Computed values

Ta2Nb3 (space group I4/mmm); HSE06; calculated band gap: 0.00 eV